Calculations on Se substituting for O (site 1 of 8) in HfNb2TiO8 (Pm) (1 in 16) with r2SCAN meta-GGA yield a substitution energy of 2.99 eV.